Simulation summary

Calculations on CuBe2BS4 [No. 31] with DFT (PBEsol) yield a G of 67 GPa and an elastic modulus (E) of 166 GPa.